DFT results

Zn2SnO4 (P4122) doped to 3.1×10²¹ cm⁻³ with Sb on the Zn sublattice (12.5% of sites), neutral dopant in a periodic supercell, site coordinated by 4 O, undoped r2SCAN lattice parameters, site symmetry 2, without SOC by HSE06 on r2SCAN geometries (remark: not checked against measurements; its carriers are neither clearly free nor bound) → VBM energy of the doped crystal relative to the pristine VBM, after alignment at the host cores -0.077 eV, Bloch spectral weight of the VB edge 84 %, percentage contribution of antimony to the valence band maximum (VBM) 0.5 %
bulk ZnTe (F-43m) in which 1.56% of the tellurium sites are occupied by phosphorus (impurity density 2.8×10²⁰ cm⁻³), non-SOC calculation, ordered array of charge-neutral dopants, undoped r2SCAN+rVV10 cell parameters by LAK on r2SCAN geometries (remark: not checked against measurements) → VBM energy of the doped crystal relative to the pristine VBM, after alignment at the host cores 0.028 eV, Bloch spectral weight of the VB edge 98 %, percentage contribution of phosphorus to the valence band maximum (VBM) 1.9 %, doping-induced conduction band edge shift (aligned at the host cores) 0.006 eV, unfolded spectral weight of the conduction band minimum 99 %, phosphorus character of the conduction band edge 0.8 %
C-substituted BAs (F-43m, B-site dopant fraction 6.25%, dopant concentration 2.3×10²¹ cm⁻³), neutral dopants on a regular lattice, r2SCAN cell of the dopant-free crystal, SOC off by r²SCAN (remark: not checked against measurements) → VBM energy of the doped crystal relative to the pristine VBM, after alignment at the host cores -0.131 eV, Bloch spectral weight of the VB edge 98 %, percentage contribution of carbon to the valence band maximum (VBM) 3.0 %, doping-induced conduction band edge shift (aligned at the host cores) -0.214 eV, unfolded spectral weight of the conduction band minimum 87 %, carbon character of the conduction band edge 9.4 %
bulk GaSb (F-43m) in which 3.12% of the gallium sites are occupied by magnesium (impurity density 5.5×10²⁰ cm⁻³), non-SOC calculation, ordered array of charge-neutral dopants, undoped r2SCAN+rVV10 cell parameters by LAK on r2SCAN geometries (remark: not checked against measurements) → VBM energy of the doped crystal relative to the pristine VBM, after alignment at the host cores 0.057 eV, Bloch spectral weight of the VB edge 98 %, percentage contribution of magnesium to the valence band maximum (VBM) 0.3 %, doping-induced conduction band edge shift (aligned at the host cores) 0.068 eV, unfolded spectral weight of the conduction band minimum 92 %, magnesium character of the conduction band edge 0.1 %
cubic SrTiO3 (Pm-3m) with Ce on 6.25% of the Sr sites (1.0×10²¹ cm⁻³), periodic array of neutral dopants, at the undoped r2SCAN lattice, no spin-orbit coupling by TASK on r2SCAN geometries (remark: not checked against measurements; forms that distort the whole host were lower) → VBM energy of the doped crystal relative to the pristine VBM, after alignment at the host cores -0.068 eV, Bloch spectral weight of the VB edge 99 %, percentage contribution of cerium to the valence band maximum (VBM) 0.4 %, exchange splitting of the valence band maximum (minority minus majority spin) 0.000 eV, doping-induced conduction band edge shift (aligned at the host cores) 0.069 eV, unfolded spectral weight of the conduction band minimum 100 %
cubic SrTiO3 (Pm-3m) with Sb on 6.25% of the Ti sites (1.0×10²¹ cm⁻³), periodic array of neutral dopants, at the undoped r2SCAN lattice, no spin-orbit coupling by LAK on r2SCAN geometries (remark: not checked against measurements; forms that distort the whole host were lower) → VBM energy of the doped crystal relative to the pristine VBM, after alignment at the host cores -0.077 eV, Bloch spectral weight of the VB edge 99 %, percentage contribution of antimony to the valence band maximum (VBM) 0.0 %, doping-induced conduction band edge shift (aligned at the host cores) 0.110 eV, unfolded spectral weight of the conduction band minimum 91 %, antimony character of the conduction band edge 0.1 %
4H-SiC (P63mc) with S on 2.78% of the C sites (1.3×10²¹ cm⁻³), periodic array of neutral dopants, site beside 4 Si (hexagonal), at the undoped r2SCAN lattice, site symmetry m, no spin-orbit coupling by TASK on r2SCAN geometries (remark: not checked against measurements; another form is close in energy, and other methods may prefer it) → VBM energy of the doped crystal relative to the pristine VBM, after alignment at the host cores -0.067 eV, Bloch spectral weight of the VB edge 98 %, percentage contribution of sulfur to the valence band maximum (VBM) 2.8 %